According to r²SCAN+rVV10, a sheet of BiInSb2Te6 (Pm) (2 layers) has a computed smallest direct gap of 0.630 eV.